Computed values

| formula | case | method | remark | lattice thermal conductivity at 300 K (with only the defect's force-constant change, as if it had no mass) [W/(m K)] |
|---|---|---|---|---|
| indium monophosphide | H in an interstitial position, q = +1, defect density 1×10²⁰ cm⁻³, without phonon-carrier scattering | HSE06 (partly with r²SCAN force constants) + T-matrix and Boltzmann transport | the same calculation in r2SCAN missed its lab check on dopants that give free carriers; the defect's scattering is probably a little low; rough, as an atom is too loosely held to be harmonic | 23.7 |